bare Si(001)-2×1 surface, reaction Si2H6(g) → SiH3* + SiH3* (dissociative adsorption; the two halves go to the two atoms of one dimer) at whichever two nearby dimer atoms give the lowest path (bare Si and bare Si), 2.36 nm² cell / transition-state theory on rev-vdW-DF2//r²SCAN+rVV10 (remark: r2SCAN+rVV10 missed its lab check on barriers; a lower path may exist) / log rate (base 10, s⁻¹ per free site) with the gas at 1 Torr as the initial state, at 400 °C: 1.1 / log rate (base 10, s⁻¹ per free site) with the gas at 1 Torr as the initial state, at 600 °C: 1.4 / log rate (base 10, s⁻¹ per free site) with the gas at 1 Torr as the initial state, at 800 °C: 1.6 / log rate (base 10, s⁻¹ per free site) with the gas at 1 Torr as the initial state, at 1000 °C: 1.7 / log10 of the surface reaction rate constant in s⁻¹, starting from the adsorbed state, at 400 °C: 7.6 / log10 of the surface reaction rate constant in s⁻¹, starting from the adsorbed state, at 600 °C: 8.7
α-cristobalite SiO2(101) with 4.9 single silanols per nm², etch step (*O)3SiF + CF2(g) → (*O)2SiF-CF2-*O (CF2 inserting into the Si-O back bond), 1.63 nm² cell / transition-state theory on HSE06-D3(BJ)//r²SCAN+rVV10 (remark: r2SCAN+rVV10 missed its lab check on barriers) / log10 of the rate of passage through the TS in s⁻¹ per free site from the gas-phase reactant at 1 Torr and 25 °C: -7.5 / log10 of the rate of passage through the TS in s⁻¹ per free site from the gas-phase reactant at 1 Torr and 250 °C: -3.9 / log10 of the rate of passage through the TS in s⁻¹ per free site from the gas-phase reactant at 1 Torr and 600 °C: -1.8 / log10 k (k in s⁻¹, reaction from the adsorbed state, 25 °C): -2.7 / log10 k (k in s⁻¹, reaction from the adsorbed state, 250 °C): 3.3 / log10 k (k in s⁻¹, reaction from the adsorbed state, 600 °C): 6.4